Computed values

Sc2InAl3Mg3O12 (Cm), +1.5% biaxial strain in the (001) plane by DFT-PBEsol -> energy relative to the unstrained structure 4.076 meV/atom, ⟨σ_∥⟩ (tension positive) 4.126 GPa